First-principles data

We ran DFT-LDA on ZnAsSe2S (space group P-1) (remark: doubtful: it includes the strain energy of another functional's geometry) and found that its formation energy per atom is -0.19 eV/atom.

When tetragonal Ag2CdSnS4 (space group I-42m, #121) is calculated with r2SCAN meta-GGA, the formation energy per atom is -0.47 eV/atom. In experiments on Ag2CdSnS4 (phase not stated), the formation enthalpy is -0.4966 eV/atom (298 K).